DFT results

According to r²SCAN+rVV10, NbTiSe3Te (P3m1) (-1.5% biaxial strain in the (0001) plane) has an out-of-plane strain ε_⊥ for the (0001) orientation of 0.695 %.
At the PET-OMat-S (machine-learned potential) level, CoGa2 (P4/mmm) shows a V/N of 15 Å3/atom.
At the DFT (PBEsol) level, Ti2P4Te (P-6m2) (on the lattice of Ti2P4Se) shows an average nearest-neighbor distance ⟨d_NN⟩ of 2.338 Å and an average distance from the Te site to its 3 nearest neighbors of 2.434 Å.
According to DFT-LDA, BiSe (P63mc) has a density of states N(E) averaged over approximately E_F ± 0.2 eV of 0.679 states/eV per atom.
According to DFT (PBEsol), NiSi2 (Fm-3m) (-2% uniaxial strain along [001]) (remark: without LO-TO splitting) has a highest-frequency Γ mode without LO–TO splitting of 355 cm⁻¹.
At the DFT (r2SCAN) level, MgGeN2 (P3m1) (+3% uniaxial strain along [0001]) shows a lowest Γ-point phonon frequency excluding acoustic modes (imaginary reported as negative) of 161.8 cm⁻¹.
At the PBE+D3(BJ) level, 1T-platinum disulfide (lattice parameters set to PtSe2 values) shows a lowest Γ-point phonon frequency excluding acoustic modes (imaginary reported as negative) of 250.6 cm⁻¹.
According to DFT (r2SCAN), a 2D slab of SnSeTe (in-plane strain: +3.6%, biaxial) has a lowest Γ-point phonon frequency excluding acoustic modes (imaginary reported as negative) of 85.48 cm⁻¹.
At the DFT (r2SCAN) level, cubic TaW3 (Pm-3n) (under biaxial strain of +2% in the (110) plane) shows a density of states N(E) averaged over approximately E_F ± 0.2 eV of 0.667 states/eV per atom.
According to SevenNet-l3i5 (machine-learned potential), hexagonal copper gallium sulfide (P6_3/mmc) has a bulk modulus B_0 of 66 GPa. In experiments on CuGaS2 (gallite, I-42d), the bulk modulus is 96 GPa (isothermal, static compression).
According to DFT (PBEsol), In2Al2N3P (Pm) has a computed E_gap of 0.0 eV.
According to DFT (r2SCAN), cubic NaO3Cl has a computed lowest direct band-gap energy E_dir of 6.199 eV.
According to PET-OMat-S+D3(BJ) (machine-learned potential), trigonal ordered W0.5Mo0.5Se1.25Te0.75 (P3m1) has a shear modulus (VRH average) of 33.86 GPa, a VRH Young's modulus of 84.15 GPa, a C11 of 156.9 GPa, a C12 of 46.79 GPa, a C13 of 17.27 GPa and a C33 of 66.98 GPa.
According to DFT (PBEsol), tetragonal IrCu (P4/mmm) has a ρ of 16.45 g/cm^3, an average nearest-neighbor distance ⟨d_NN⟩ of 2.625 Å, a unit-cell parameter a of 2.651 Å, a unit-cell edge length c of 3.674 Å and an average distance from the Ir site to its 12 nearest neighbors of 2.633 Å.
According to HSE06@PBE, Li7SbO6 (R3) (+1.2% shear strain between [1-100] and [11-20]) has a computed lowest direct band-gap energy E_dir of 5.561 eV.
According to DFT (PBE), orthorhombic lithium tantalate (Pnma) has a computed lowest direct band-gap energy E_dir of 2.695 eV. Experiment gives LiTaO3 (R3c) a smallest direct gap of 4.9 eV (298 K).
According to DFT-LDA, Ga2PAs (Cm) (-3% biaxial strain in the (100) plane) has a hole effective mass m_h* harmonically averaged over directions of 0.169 m_e, an energy difference ΔE with respect to the unstrained lattice of 21.70 meV/atom and a mean biaxial stress (tension positive) of -5.540 GPa.
At the MACE-MPA-0 (machine-learned potential) level, MnFePtCo (P4mm) shows a V/N of 13 Å3/atom.
At the DFT (r2SCAN) level, orthorhombic ordered Sn0.75Ge0.25O2 (Immm) shows a longest Ge bond length in the first coordination shell of 1.965 Å.
According to Stillinger-Weber (force field), monoclinic ordered CdS0.5Se0.5 (Cm) (ordered Cm structure with 56% unlike-atom pairs) has a V/N of 26 Å3/atom.
At the DFT (r2SCAN) level, a 2D slab of SnSSe (uniaxial Δa/a_0 = +1.2%, with a the shortest lattice vector) shows a computed E_gap of 1.2 eV.
According to DFT-LDA, monoclinic Sb4GaVO10 (Cm) (-2.4% equibiaxial strain in (001), other strain components zero) has a computed E_gap of 1.9 eV.
According to DFT (PBEsol), rhombohedral ordered Ga0.8Al0.2N (R3m) ([1-100]–[0001] shear strain: +1.12%) has an average electron effective mass of 0.19 m_e.
At the DFT (PBE) level, tetragonal mercury indium sulfide (P-42m) shows a ΔH_f of -0.5 eV atom⁻¹.